Simulation summary

trigonal Be<sub>3</sub>ZnCd<sub>2</sub>Se<sub>3</sub>Te<sub>3</sub> in P31m, no. 157, (10-10) slab, 12.2-Å-thick slab by HSE => electron affinity 3.27 eV
tetragonal NaTl<sub>2</sub>MnCl<sub>6</sub> in I4/m, no. 87, neutral vacancy on the Cl sublattice (next to 1 Mn), relative to the pure elements, supercell of 30 atoms by DFT-LDA (remark: doubtful: it includes the strain energy of another functional's geometry) => formation energy 1.87 eV
orthorhombic BaSrCdPBi in Cmc2<sub>1</sub>, no. 36, (110) slab, 13.3-Å-thick slab by PBEsol+D3 => theoretical band gap 0.49 eV
PbO in P212121 by GGA-PBEsol => formation energy -1.06 eV per atom [measured: PbO (β (yellow)): formation enthalpy = -51.94 kcal/mol, or -1.126 eV/atom (298 K)]
ZrAl8B18 in R-3m, far pair by MS2 => density of states within about 0.4 eV of the Fermi level 0.126 states/eV per atom
orthorhombic Cu2GeSe3 in Imm2, Cl substituting for Se (next to 3 Cu and 1 Ge), 1 in 15 by r²SCAN => substitution energy 0.07 eV
orthorhombic HfB in Cmcm, no. 63, (001) slab, 9.6-Å-thick slab by optB86b-vdW => theoretical band gap 0.00 eV [measured: bulk HfB (cubic, Fm-3m): band gap = 0 eV (a metal, no gap)]
monoclinic ordered Cd<sub>0.6</sub>Hg<sub>0.4</sub>Se<sub>0.6</sub>S<sub>0.4</sub> in Cm, no. 8 by PET-MAD-S 1.6 (machine-learned potential) => formation energy -0.56 eV per atom
cubic UAuCu<sub>4</sub> in F-43m, no. 216, neutral antisite Cu on the U sublattice, 24 atoms per supercell by r²SCAN (remark: not the ground state; doubtful: the cells may be in different spin or electronic states, so their differences needn't come from the stated change) => density of states within about 0.4 eV of the Fermi level 0.632 states/eV per atom, spin polarisation near the Fermi level 35.77 %, net spin moment of the cell 6.926 μB, largest spin moment on one atom 2.203 μB
NaAcTe2 in R-3m, neutral Ac interstitial, 28-atom cell by HSE => largest spin moment on one atom 0.248 μB
CsI2Br in Pnma, neutral Br vacancy, 32-atom cell by GGA-PBEsol => net spin moment of the cell 1 μB, largest spin moment on one atom 0.429 μB
monoclinic ZrPd<sub>6</sub>Au<sub>2</sub> in C2/m, no. 12, neutral vacancy on the Pd sublattice (next to 4 Au, 5 Pd and 3 Zr), 36 atoms per supercell by r²SCAN => mean outward shift of the defect site's first shell of neighbours -0.037 Å, largest shift of a host atom 0.083 Å
CoPdNi2 in P3m1 by GGA-PBEsol => lowest optical phonon at the zone centre (negative if imaginary) 87.31 cm⁻¹
rhombohedral ordered AlP<sub>0.4</sub>Sb<sub>0.6</sub> in R3m, no. 160, (11-20) slab, 8.3-Å-thick slab by GGA-PBEsol => electron affinity 4.33 eV
orthorhombic SrCuMnSe<sub>3</sub> in Cmcm, no. 63, (110) slab, 7.5-Å-thick slab by PBEsol+DMFT => largest lasting moment of a d shell in the paramagnet 4.130 μB, largest instantaneous moment of a d shell 4.219 μB
theta-Al2O3 in C2/m, Cr substituting for Al (6-fold site), 1 in 12 by GGA-PBEsol (remark: doubtful: differences from other cells or methods may come from unequal k-meshes, smearings or other settings) => largest spin moment on one atom 2.500 μB
IrSb2 in P21/c, (010) surface, 9.8 Å film by HSE (remark: doubtful: it includes the strain energy of another functional's geometry) => surface energy 1.28 J/m²
tetragonal Ca<sub>5</sub>Mg<sub>4</sub>Y in P4/mmm, no. 123, (101) slab, 15.2-Å-thick slab by optB88-vdW (remark: doubtful: it includes the strain energy of another functional's geometry) => surface energy 0.87 J/m²
orthorhombic YBi<sub>3</sub>O<sub>4</sub>Se<sub>2</sub> in Amm2, no. 38 by HSE03+SOC => theoretical band gap 1.30 eV
LiHfPtAl in F-43m, neutral Li vacancy, 32-atom cell by r²SCAN => mean outward shift of the defect site's first shell of neighbours -0.058 Å, largest shift of a host atom 0.103 Å
Ti2Co in I4/mcm, (100) surface, 5.8 Å film by GGA-PBEsol => surface energy 2.43 J/m²
monoclinic Rb<sub>2</sub>NbF<sub>2</sub>Br<sub>4</sub> in C2/m, no. 12, (110) slab, 5.9-Å-thick slab by GGA-PBEsol (remark: doubtful: a missing or small moment may come from starting with too little spin, or none) => work function 4.02 eV
trigonal HfZr<sub>4</sub>NbN<sub>6</sub> in P3m1, no. 156, substitutional O impurity at the N site (site 5 of 6), 1 out of 18 by SevenNet-0 (machine-learned potential) => substitution energy -1.11 eV
Cu4In3Sn in Pmm2, neutral In-on-Sn antisite, 32-atom cell by MS-PBEl => density of states within about 0.4 eV of the Fermi level 0.308 states/eV per atom
CrMoC in Ima2 by RPA@r2SCAN => energy of mixing from Cr2C and Mo2C in the I4/mcm structure 44.77 meV/atom
PdIn in Pm-3m, Al substituting for In, 1 in 16 by r²SCAN => density of states within about 0.4 eV of the Fermi level 0.323 states/eV per atom
monoclinic ordered Zr<sub>0.5</sub>Ti<sub>0.5</sub>Se<sub>2</sub> in P2/m, no. 10, substitutional Ta impurity at the Zr site, 1 out of 4 by r2SCAN+D3(BJ)-ATM => substitution energy 1.90 eV
rhombohedral CsAcS<sub>2</sub> in R3m, no. 160, neutral antisite Ac on the Cs sublattice, 28 atoms per supercell by TASK => largest spin moment on one atom 0.399 μB
orthorhombic TaW<sub>3</sub>N<sub>4</sub> in Pmm2, no. 25, neutral vacancy on the N sublattice (site 3 of 4), 32 atoms per supercell by HSE => density of states within about 0.4 eV of the Fermi level 0.328 states/eV per atom
Ba5Sr2Ca5 in C2/m, neutral Sr vacancy, 36-atom cell by r²SCAN => density of states within about 0.4 eV of the Fermi level 1.459 states/eV per atom
orthorhombic ZnVO<sub>3</sub> in Cmcm, no. 63 by r²SCAN => formation energy -2.23 eV per atom
tetragonal La<sub>5</sub>Ga<sub>2</sub>Sn in I4/mcm, no. 140, neutral H interstitial defect, 32 atoms per supercell by SG4 => density of states within about 0.4 eV of the Fermi level 1.129 states/eV per atom